Calculated properties

According to GGA-PBEsol, the (110) Heusler InMnNi2 surface (slab thickness = 4.2 Å) has a D(E) averaged from about 0.2 eV below to about 0.2 eV above EF of 0.699 states/eV per atom, a spin polarization around the Fermi energy of -13.03 % and a largest atomic spin magnetic moment of 3.670 Bohr magnetons.